{"formula": "a shorted capacitor of polar (Pca21) Hf0.5Zr0.5O2 (111) between Ir(111) electrodes", "case": "6 cation planes thick, ordered alloy, fcc Ir strained to fit the film, abrupt single-domain model, polarization counted from cubic fluorite, polarized from bottom to top, with one O vacancy just above cation plane 4 from the bottom (by its place in the cubic fluorite), on a site that is fourfold in the bulk, one per 45 Å², neutral cell", "xc": "r²SCAN+rVV10", "remark": "not checked against measurements", "distance from the emptied site to the nearest Zr (after relaxation) [Å]": 2.18, "distance from the emptied site to the nearest O (after relaxation) [Å]": 2.41, "distance from the emptied site to the nearest Hf (after relaxation) [Å]": 2.24}
{"formula": "short-circuited Pt(111)/Hf0.5Zr0.5O2(111)/Pt(111) capacitor with the film in the ferroelectric Pca2_1 phase", "case": "6 cation planes thick, ordered alloy, fcc Pt strained to fit the film, abrupt single-domain model, polarization counted from cubic fluorite, polarized from bottom to top, with one O vacancy just under cation plane 6 from the bottom (by its place in the cubic fluorite), on a site that is threefold in the bulk, one per 45 Å², neutral cell", "xc": "r²SCAN+rVV10", "remark": "not checked against measurements; an electrode reconstructed; the vacancy moved to another sort of site, and these values are for that one", "distance from the emptied site to the nearest Zr (after relaxation) [Å]": 2.00, "distance from the emptied site to the nearest Pt (after relaxation) [Å]": 1.62, "distance from the emptied site to the nearest O (after relaxation) [Å]": 2.20, "distance from the emptied site to the nearest Hf (after relaxation) [Å]": 2.18}
{"formula": "short-circuited Rh(111)/Hf0.5Zr0.5O2(111)/Rh(111) capacitor with the film in the ferroelectric Pca2_1 phase", "case": "6 cation planes thick, ordered alloy, fcc Rh strained to fit the film, abrupt single-domain model, polarization counted from cubic fluorite, polarized from bottom to top, with one O vacancy just above cation plane 4 from the bottom (by its place in the cubic fluorite), on a site that is fourfold in the bulk, one per 45 Å², neutral cell", "xc": "r²SCAN+rVV10", "remark": "not checked against measurements", "distance from the emptied site to the nearest Zr (after relaxation) [Å]": 2.15, "distance from the emptied site to the nearest O (after relaxation) [Å]": 2.41, "distance from the emptied site to the nearest Hf (after relaxation) [Å]": 2.24}